Computed values

1. ZnInGeN₃ in No. 9: PET-OMAD-S (machine-learned potential) (remark: without LO-TO splitting) highest phonon wavenumber at q = 0 (without LO–TO splitting) 721 1/cm
2. ScMnNS in P4/mmm: mBEEF mean atomic volume 14.2 Å^3/atom
3. La₂Co₂Ge (lanthanum cobalt germanide) in No. 166: hybrid DFT (HSE06) mean atomic volume 25.6 Å^3/atom
4. intermetallic Hf₆PdGa₂ in No. 189: AM05 formation energy from the elements -0.44 eV atom⁻¹